Computed values

DFT (r2SCAN) run on 2H-WSe2 (space group P63/mmc), Cl on Se's site next to P on Se's site, 2H polytype, at the measured lattice, charge 0 (remark: such values missed their lab check, which had only other elements) finished: initial-state W 4f binding-energy shift from the perfect crystal (mean over 3 atoms 1.9 Å from the defect's centre) = 0.06 eV, initial-state Se 3d binding-energy shift from the perfect crystal (mean over 5 atoms 3.7 Å from the defect's centre, the lower in value of 2 sorts there) = -0.01 eV, initial-state Se 3d binding-energy shift from the perfect crystal (mean over 6 atoms 3.7 Å from the defect's centre, the higher in value of 2 sorts there) = 0.05 eV